First-principles data

When an H atom (neighbours Zn at 1.68 Å (which has 3 O), Zn at 1.68 Å (3 O); nearest O at 2.87 and 2.94 Å) at an O vacancy holding one H (charge 0; as H on metal; the missing O was bonded to 1 In and 2 Zn; nearest metals Zn at 1.6 Å, Zn at 2.0 Å, In at 2.1 Å, Zn at 3.8 Å and In at 4.0 Å) in amorphous InGaZnO4 of low density (5.24 g/cm³) is calculated with LAK on r2SCAN geometries (remark: not checked against measurements; a learned potential made the glass; it may ionize in a larger cell; this form is never the stable one in HSE06), the isotropic hyperfine constant A$_{iso}$ of ¹H is 103 MHz, the weakest principal hyperfine coupling to the hydrogen-1 nucleus is 98.0 MHz, the principal ¹H hyperfine coupling constant of intermediate magnitude is 99.0 MHz and the largest-magnitude principal value of the ¹H hyperfine tensor is 113 MHz.